{"compound": "clean (111) surface of iridium", "system": "band of the Si-H stretch of SiH bonded to Cl and two Ir (one mode per cell) at the reacting site before the step SiH2Cl* → SiH2* + Cl* (earlier: SiH2Cl2 dissociates at its bond to Cl), 1.0 nm² supercell", "method": "GGA-PBEsol", "remark": "such values missed their lab check in r2SCAN+rVV10; one H had left the Si atom beforehand, which the equation doesn't show", "harmonic wavenumber [cm-1]": 2153}
{"compound": "cubic TiC", "space_group": "Fm-3m", "system": "niobium hopping between interstitial positions", "method": "RPBE on r2SCAN geometries", "remark": "not checked against measurements", "migration barrier (in all three dimensions) [eV]": 2.57, "solution energy at the highest saddle (against bulk Nb) [eV]": 10.22, "energy of the true interstitial above the lowest form, where it takes a host atom's site [eV]": 1.37, "migration barrier as a true interstitial, never resting on a host atom's site [eV]": 1.21}
{"compound": "OH-terminated m-HfO2(-111) (terminal OH: 2.3 nm⁻², bridging OH: 2.3 nm⁻²)", "system": "O atom (in C4H11O3Si; bonded to H and Si) of the adsorbed product of the step O-Si(OEt)3* + H2O → O-Si(OH)(OEt)2* + EtOH (earlier: Si(OEt)4 binds at O-H and loses OEt as EtOH), coverage = 0.76/nm2", "method": "HSE06 ΔSCF on r2SCAN+rVV10 geometries", "remark": "its lab check passed, but had no case like this; the product may have lower forms", "core-level O 1s binding energy (from the vacuum level of the adsorbate-free surface, calibrated to one measured line) [eV]": 536.92, "core-level O 1s binding-energy shift (relative to the substrate's own line) [eV]": 1.72}
{"compound": "hexagonal ZrB2", "space_group": "P6/mmm", "system": "point defect Zn_Zr, chemical potentials bounded by the elemental phases or spontaneous vacancy formation, competing compounds not considered", "method": "r²SCAN", "remark": "not checked against measurements; may not be converged with the cell's size", "solution energy (Zr-rich, Zn from bulk Zn) [eV]": 4.65, "solution energy (B-rich, Zn from bulk Zn) [eV]": 1.45}
{"compound": "interstitial F in amorphous In-Ga-Zn oxide (In:Ga:Zn = 4:1:1)", "system": "at a site where it rests at charge -1 as a fluoride ion, with F bonded to In at 2.08 Å, In at 2.16 Å, In at 2.27 Å, Fermi level at the conduction band minimum, against ½F2", "method": "HSE", "remark": "a learned potential made the glass; not checked against measurements; one site in one model", "formation energy (charge -1) [eV]": -2.84}
{"compound": "amorphous In-Ga-Zn oxide (In:Ga:Zn = 10:1:1)", "system": "O atom (bonded to 3 In; 3.32 Å from the defect) at an O vacancy holding one H (charge +1; as H on metal; the missing O was bonded to 3 In and 1 Zn; nearest metals In at 2.2 Å, In at 2.3 Å, Zn at 2.7 Å, In at 2.7 Å and Zn at 3.6 Å)", "method": "HSE06 on r2SCAN geometries", "remark": "such values missed their lab check; a learned potential made the glass", "quadrupole coupling C_Q of ¹⁷O [MHz]": 3.23}
{"compound": "Mg at the coincidence interface of Ru(0001) with Si-terminated 3C-SiC(111)", "system": "most stable site, one solute atom per 0.76 nm², matched at 4:3 surface cells, rotated by 30°, SiC strained by 1.4% and 1.4%", "method": "r²SCAN", "remark": "an idealized interface, with no sites tried inside the SiC", "shortest Mg-C distance from the solute [Å]": 2.55, "shortest Mg-Ru distance from the solute [Å]": 2.69, "shortest Mg-Si distance from the solute [Å]": 2.76, "Bader charge of the Mg solute [e]": 1.62, "Voronoi volume of the Mg solute [Å³]": 14.9}
{"compound": "surface reaction Mo((CH3)3CN)2(N(CH3)2)2* -> Mo(CH3C(CH2)(CH3)N)((CH3)3CN)(N(CH3)2)2* + H* on CO/Mo(110) at 9.1 CO per nm²", "system": "1.75 nm² surface supercell", "method": "optB88-vdW//rev-vdW-DF2", "remark": "the same calculation in rev-vdW-DF2 missed its lab check on clean surfaces' barriers; the barrier may be far too high, as the path may not begin at the reactant's lowest pose", "activation barrier from the adsorbed reactant [eV]": 1.67, "energy of the transition state relative to the gas-phase reactant [eV]": 0.24}
{"compound": "polar orthorhombic (Pca21) ZrO2 with Mg on 6.25% of the cation sites and compensating vacancies on 3.12% of the O sites", "system": "(111) film at 0% biaxial strain, one quasi-random Zr30Mg2O62 cell, uniform polarization reversal with oxygen crossing the cation planes, through Pbcm", "method": "r2SCAN+rVV10", "mean travel of the anions relative to the cations [Å]": 0.785, "effective charge of an anion over its travel [e]": -2.00}
{"compound": "gas-phase dissociative ionization e⁻ + Rh(iPr-amd)(C2H4) → Rh(C2H4)⁺ + iPr-amd + 2 e⁻", "system": "iPr-amd: N,N'-diisopropylacetamidinato", "method": "PBE0-D3(BJ)//ωB97X-D3(BJ)", "remark": "not checked against measurements", "thermochemical threshold energy at 0 K [eV]": 10.21}
{"compound": "(110)-oriented CuCl surface", "system": "top Cu atom (originally bonded to 3 Cl) carrying 1 I (the surface has 1 Cl fewer), surface unit cell of 1.60 nm²", "method": "r2SCAN+rVV10", "remark": "the whole slab distorted, so it may not be the real surface", "Bader charge of the Cu atom [e]": 0.52, "outward displacement of the Cu atom [Å]": 0.03, "length of the Cu atom's shortest bond to the surface [Å]": 2.27, "number of the Cu atom's remaining bonds to the surface": 2}
{"compound": "a Ge vacancy near the interface of GeO2 on Ge(001)", "system": "0.1 Å into the amorphous GeO2 from interface 2, at a site bonded to 1 Ge + 3 O", "method": "HSE", "remark": "one site in one model; includes a wider rearrangement of the stack; the carrier is trapped on other atoms nearby; not converged with the cell's size; this method missed its lab check", "effective correlation energy U (charge +1) [eV]": -0.64}
{"compound": "cubic Pt", "space_group": "Fm-3m", "system": "free-standing (111) nanofilm (thickness 1.13 nm), thickness: 5 atomic layers, adsorbate: F (ordered, top side only), coverage: 7.5 atoms/nm²", "method": "GGA-PBEsol", "density of states at the Fermi level (per atom of the conductor) [states/(eV atom)]": 2.19}
{"compound": "the reaction CH3N(CH3)CH2CH2NCH3* → CH3N(CH3)CH2CH2NCH2* + H* on Al-terminated Ni2Al3(10-11)", "method": "optB88-vdW//rev-vdW-DF2", "remark": "not checked against measurements", "reaction energy (each species adsorbed separately) [eV]": -0.21}
{"compound": "amorphous Ga-Zn oxide (Ga:Zn = 5:1)", "system": "O atom (bonded to 3 Ga; 3.32 Å from the defect) at interstitial H (charge -1; as a hydroxyl; nearest metals Ga at 2.2 Å, Zn at 2.5 Å, Ga at 2.5 Å, Ga at 2.7 Å and Ga at 3.1 Å)", "method": "HSE06 on r2SCAN geometries", "remark": "such values missed their lab check; a learned potential made the glass; metals trap two of the electrons; includes a lasting rearrangement of the glass", "quadrupole coupling C_Q of ¹⁷O [MHz]": 5.85}
{"compound": "Pt(CO)3(pyridine) → Pt(CO)3 + pyridine, isolated molecules", "system": "py: pyridine", "method": "r2SCAN-D4//ωB97X-D3(BJ)", "remark": "not checked against measurements", "bond dissociation energy at 0 K [eV]": 0.44}
{"compound": "ferroelectric o-phase (Pca21) ZrO2 (001) layer between two grounded Mo (110) contacts", "system": "8-cation-plane slab, molybdenum in the bcc structure strained in plane to fit the ferroelectric, abrupt interfaces, no domain walls, polarization taken relative to the cubic CaF2-type phase", "method": "TASK on r2SCAN+rVV10 geometries", "remark": "the same calculation in r2SCAN+rVV10 missed its lab check; includes any change in the interface's bonding", "change in the electron barrier on polarization switching (pointing away from the electrode minus toward it) [eV]": 0.02}
{"compound": "wurtzite AlN", "space_group": "P6_3mc", "system": "Mg_Al-Mg_Al, charge +1, spin 3/2, about C1 symmetry, nucleus: Mg with 4 N at 1.97 to 2.12 Å, part of the defect, 2.09 Å from the atom with the most spin", "method": "HSE", "remark": "the isotropic part lacks core polarization", "principal ²⁵Mg hyperfine value (smallest in size) [MHz]": 5.09, "principal ²⁵Mg hyperfine value (middle in size) [MHz]": 6.09, "principal ²⁵Mg hyperfine value (largest in size) [MHz]": 7.95}
{"compound": "amorphous InGaZnO4 surface with 6.9 OH groups per square nanometer", "system": "reaction OH* + MeOH → OMe* + H2O (surface group's replacement), 1.16 nm² surface cell", "method": "r2SCAN+rVV10", "remark": "one patch of a glass that a learned potential made", "highest occupied level of the slab (before the step, relative to vacuum) [eV]": -5.86, "lowest unoccupied level of the slab (before the step, relative to vacuum) [eV]": -3.99, "change in the cell's outward dipole (at the transition state, from the surface before the step) [e Å]": 0.08}
{"compound": "clean Ge(100)-p(2×2) with buckled dimers", "system": "N atom (bonded to 2 C and Si) of intact adsorbed SiH(NMe2)3, coverage = 0.78/nm2", "method": "HSE06 ΔSCF on r2SCAN+rVV10 geometries", "remark": "its lab check passed, but had no case like this", "core-level N 1s binding energy (from the vacuum level of the adsorbate-free surface, calibrated to one measured line) [eV]": 404.81}
{"compound": "gas-phase oxidative-addition pathway from RhH(PF3)3 + SiH4 to RhH2(SiH3)(PF3)3", "method": "ωB97X-D3(BJ)", "reaction entropy at 298 K and 1 bar [J/(mol K)]": -154.1, "zero-point contribution to the reaction enthalpy [kJ/mol]": 10.0}
{"compound": "gaseous Li(OH)", "system": "name: hydroxolithium", "method": "binary-encounter-Bethe (BEB) theory on G0W0 levels//ωB97X-D3(BJ)", "remark": "not checked against measurements", "electron-impact ionization rate coefficient (Maxwellian electrons, kT = 2 eV) [m³/s]": 3e-16, "electron-impact ionization rate coefficient (Maxwellian electrons, kT = 3 eV) [m³/s]": 1.8e-15, "electron-impact ionization rate coefficient (Maxwellian electrons, kT = 5 eV) [m³/s]": 9.3e-15, "electron-impact ionization rate coefficient (Maxwellian electrons, kT = 10 eV) [m³/s]": 3.9e-14}
{"compound": "cubic GaP", "system": "H_i-Cd_Ga, most favourable atomic arrangement for each defect charge", "method": "HSE", "remark": "not checked against measurements", "relaxation volume (charge 0) [Å³]": 17.8, "slope of the formation energy with tensile biaxial strain in the (001) plane (charge 0) [meV/%]": -112, "slope of the formation energy with tensile strain under uniaxial stress along [110] (charge 0, minimum over orientations) [meV/%]": -57, "slope of the formation energy with tensile strain under uniaxial stress along [110] (charge 0, maximum over orientations) [meV/%]": -52}
{"compound": "H at an O vacancy site in amorphous In W oxide with In and W in the atomic ratio 14:1", "method": "HISS", "remark": "a learned potential made the glass; not checked against measurements; leaves out levels buried in the valence band; some of its traps are shallow in r2SCAN, and may ionise in a larger cell", "standard deviation over sites of the filled Kohn-Sham defect level (charge -1) [eV]": 0.46}